DFT results

PBEsol gives In₆GaAs₆Sb (space group R3m) a volume of 28.4 Å³/atom.
PBEsol+SOC gives NaGdSe₂ (space group R3̄m) a largest spin moment on one atom of 6.731 μB and a largest orbital moment on one atom, in size of 0.044 μB.
TPSSh gives C₁₀H₈BrN₃O₂ (space group P2₁/m) ((001) biaxial strain, ε = -2%) a calculated band gap of 3.10 eV.
GAM gives MgBr2 (space group I-42d) a calculated smallest direct gap of 4.017 eV. As measured, MgBr2 (P-3m1) has a band gap of 8.2 eV.
PBEsol predicts that CeCoNiSb2 (space group P4/nmm) (on the lattice of CeCoNiAs2) (remark: doubtful) has a density of states within about 0.2 eV of the Fermi level of 0.716 states/eV per atom.
HSE06 predicts that Ba₂Cu₂Cd₂Te₅ (space group P1) (at p = 1 GPa) has a calculated band gap of 1.60 eV.
PET-OMAD-S (machine-learned potential) predicts that PbSnTeSe (space group Pmm2) (-1.5% uniaxial deformation along [100]) has an energy relative to the unstrained cell of 0.721 meV/atom and a uniaxial stress, positive in tension of -0.530 GPa.
PET-OMat-S (machine-learned potential) predicts that Zr2Co2Ag (space group P4/mbm) has a shear modulus (Hill average) of 44.54 GPa, a Young's modulus (Hill average) of 119.8 GPa, an elastic constant C11 of 182.2 GPa, an elastic constant C12 of 101.2 GPa, an elastic constant C13 of 105.1 GPa and an elastic constant C33 of 169.0 GPa.
HSE06 gives beta-TaNO (space group P2₁/c) an electron effective mass of 0.86 m_e.
HSE06 predicts that Lu₅BiS₄ (space group Immm) has a volume of 21.6 Å³/atom.
HSE06 predicts that HfTa₂N (space group P4/nmm) (remark: without LO-TO splitting) has a highest zone-center phonon of 579 cm-1.
PBEsol predicts that Co₂NiSn (space group P4/mmm) (lattice fixed to that of Co₂NiGa) (remark: without LO-TO splitting) has a highest zone-center phonon of 336 cm-1.
LDA predicts that Mn2FeGe (space group P4/mmm) has an orbital moment of the most magnetic element of 0.038 μB.
HSE06 gives Mg4Zn3CdTe8 (space group C2) a formation energy of -0.81 eV/atom.
TM predicts that ZrPdAuPb (space group F4̄3m) has a density of states within about 0.2 eV of the Fermi level of 0.417 states/eV per atom and a mean Fermi velocity of 6.501 10⁵ m/s.
evGW0@PBEsol gives B₂SbAs (space group P3m1) a calculated band gap of 0.99 eV.
r²SCAN predicts that Rh₄Cu₆NiRu (space group P1̄) has a formation energy of 0.08 eV/atom.
PBEsol predicts that PbHgTe2 (space group C2/m) (R-3m order) has a lattice constant a of 7.664 Å, a lattice constant b of 13.17 Å, a lattice constant c of 7.604 Å, a density of 9.160 g/cm³ and a mean distance to the nearest neighbour of 3.066 Å.
r²SCAN predicts that Ag₈Ge (space group I4/mmm) has a formation energy of 0.06 eV/atom.
PET-MAD-S 1.6 (machine-learned potential) predicts that RuS2 (space group P63/mmc) (remark: doubtful: it includes the strain energy of another functional's geometry) has an energy relative to the pyrite structure of 456.7 meV/atom.
MACE-MPA-0 (machine-learned potential) predicts that Sc₃ZnN (space group Cmcm) has a formation energy of -0.92 eV/atom.
MACE-MPA-0 (machine-learned potential) gives Nb₆C (space group P3̄1m) (lattice fixed to that of Zr₆C) an elastic constant C11 of -36.80 GPa, an elastic constant C12 of 145.9 GPa, an elastic constant C13 of 61.68 GPa, an elastic constant C33 of 100.8 GPa and an elastic constant C44 of -6.33 GPa.
PBEsol+U predicts that GdPtAl₄Ge₂ (space group R3̄m) has a magnetic moment of 0.89 μB/atom.
r²SCAN predicts that LaPd₄Al₃ (space group C2/m) has a lattice constant a of 7.426 Å, a lattice constant b of 4.287 Å, a lattice constant c of 9.226 Å, a density of 7.574 g/cm³, a mean distance to the nearest neighbour of 2.619 Å and a β of the conventional cell of 105.5 °.
PBEsol gives MnSi (space group Pm3̄m) a density of states within about 0.2 eV of the Fermi level of 0.969 states/eV per atom, a mean Fermi velocity of 3.949 10⁵ m/s, a shear modulus (Hill average) of 116.6 GPa, a Young's modulus (Hill average) of 302.6 GPa, an elastic constant C11 of 374.1 GPa and an elastic constant C12 of 187.5 GPa.
SCAN+rVV10 gives Ta₂CrSi₂C₅ (space group P3m1) (remark: doubtful: it includes the strain energy of another functional's geometry) a formation energy of 0.07 eV/atom.
HSE06 predicts that HfVSe3Te (space group Pm) has a calculated band gap of 0.00 eV.
r²SCAN predicts that CaTaNO2 (space group P4/mmm) has a calculated smallest direct gap of 0.857 eV. Experiment gives CaTaNO2 (perovskite, Pnma) a band gap of 2.4 eV.
HSE06+BSE gives PbH3Br (space group Cmc21) a binding energy of the lowest direct exciton of 0.541 eV, an energy of the lowest bright exciton of 3.867 eV and a refractive index at 589 nm with excitons of 2.156.
PET-OMat-S+D3(BJ) (machine-learned potential) predicts that Hf3Pt2NiGe3 (space group P3m1) has a bulk modulus of 152 GPa.
r²SCAN predicts that Ga₇N₂P₅ (space group I4̄m2) (+2.25% uniaxial deformation along [001]) has a volume of 17.6 Å³/atom.
rev-vdW-DF2 predicts that P₄SeO₇ (space group P1̄) (at p = 6 GPa) has a longest distance from O to its first shell of neighbours of 1.723 Å and a change in volume of -19.02 %.